La2OC2N4 (100) surface [#15], top layer N, then C, from the bulk band edges; HSE; valence band maximum below the vacuum level: 7.2 eV
HfAg3F7 (010) surface [#8], top layer AgF, then F, from the bulk band edges; HSE; valence band maximum below the vacuum level: 7.7 eV
rhombohedral gadolinium oxide fluoride (0001) surface, top layer F, then Gd, from the bulk band edges; HSE; valence band maximum below the vacuum level: 7.4 eV
Al5C3N (10-12) surface [#194], top layer half a plane of Al, then Al, half a plane of N, C, half a plane of Al and Al, from the bulk band edges; r²SCAN; valence band maximum below the vacuum level: 4.0 eV
AgNbO7Se2 (110) surface [#63], top layer O, then half a plane of Ag, Se and 3 O, from the bulk band edges; r2SCAN+rVV10; valence band maximum below the vacuum level: 6.1 eV
ScSe2 (010) surface [#2], top layer Se, then Se and Sc, from the bulk band edges; r2SCAN+rVV10; valence band maximum below the vacuum level: 6.1 eV
strontium dinitrate (Sr(NO3)2) [#205], (110) surface, top layer half a plane of O, then NO2, from the bulk band edges; r²SCAN; valence band maximum below the vacuum level: 8.2 eV
double perovskite OsLa2NaO6 (001) surface, top layer half a plane of La, then O, from the bulk band edges; HSE; valence band maximum below the vacuum level: 3.5 eV
Bi4GeS7 [P-3m1], (0001) surface, ending in S over Bi, S and Bi, from the bulk band edges; r2SCAN+rVV10; valence band maximum below the vacuum level: 6.2 eV
Mn2PtS6 [C2/m], (20-1) surface, ending in 3 S over Mn2Pt, from the bulk band edges; r2SCAN+rVV10; valence band maximum below the vacuum level: 6.2 eV
Ni4Ti3Sb4 (101) surface [#121], top layer half a plane of Sb, then Ni, from the bulk band edges; HSE; valence band maximum below the vacuum level: 4.8 eV
ScBiS3 (10-1) surface [#11], top layer S, then ScS, from the bulk band edges; r2SCAN+rVV10; valence band maximum below the vacuum level: 6.0 eV